Simulation summary

Calculations on SiH3SiH2 adsorbed on Ru/Si-terminated CsCl-type RuSi(110) precovered with 3.1 PF3 per nm² (0.97 nm² of surface per periodic cell) with r²SCAN+rVV10//rev-vdW-DF2 (remark: the same calculation in rev-vdW-DF2 missed its lab check on clean surfaces; an adsorbate has partly split) yield a formation energy ΔE$_{f}$ with respect to gaseous SiH$_{4}$ and H$_{2}$ of -2.18 eV.